First-principles data

Within DFT-r2SCAN, a calcium interstitial defect in c-silicon (overall spin moment 1 μB when the defect charge is +1, 2 μB when it is 0) (remark: the spin is unsure; such barriers missed their lab check, and real ones can be far lower) is found to have a Marcus barrier for electron capture in charge state +1 of 0.00 eV.
Within HISS, interstitial Ir in monoclinic HfO2 in P21/c (net spin 1 μB at charge 0 and 0 μB at charge -1, in a metastable form at charge -1) (remark: one charge is never the lowest (negative U); the host also self-traps holes; such barriers missed their lab check, and real ones can be far lower) is found to have a Marcus-theory energy barrier to hole capture, initial charge -1 of 1.95 eV.